DFT results

## clean 4H-SiC(11-20) surface, surface Si atom (bonded to 3 C, and to C of the adsorbate; 0.1 Å above the adsorbate-free surface's top heavy atom) beside reacted InMe3 (split into CH3In (on C and Si), CH3 (on Si) and CH3 (on C)), coverage 0.93 per nm²
r2SCAN+rVV10 results
remark: other products may be lower
d_min(Si–C): 1.84 Å
longest Si–C bond length: 1.93 Å
bond length between surface Si and adsorbate C: 1.89 Å

## (OH + H)/GaN(10-10) (one Ga-OH bond per top Ga, one N-H bond per top N), Si atom (in C3H9Si; bonded to 3 C, and to O of the surface) of reacted SiMe3Cl (split into C3H10OSi (with OH from the slab, with no bond to the surface) and Cl (on Ga)), coverage 1.01 per nm²
r2SCAN+rVV10 results
remark: other products may be lower
d_min(Si–C): 1.86 Å
longest Si–C bond length: 1.87 Å
adsorbate–substrate bond distance d(Si–O): 1.67 Å
vertical offset Δz from the highest non-H atom of the pre-adsorption surface: 2.4 Å

## bare monoclinic-phase HfO2 (-111) substrate, Si atom (in C2H6ClSi; bonded to 2 C and Cl, and to O of the surface) of reacted SiMe2Cl2 (split into C2H6ClSi (on Hf and O) and Cl (on Hf)), coverage 0.76 per nm²
r2SCAN+rVV10 results
remark: other products may be lower
d_min(Si–C): 1.84 Å
longest Si–C bond length: 1.86 Å
r(Si-Cl): 2.15 Å
adsorbate–substrate bond distance d(Si–O): 1.63 Å
vertical offset Δz from the highest non-H atom of the pre-adsorption surface: 1.6 Å